Simulation summary

[HSEsol] tetragonal Mn2CoRhZn4 (P4/mmm), (1+1) SL: computed E_gap = 0.0 eV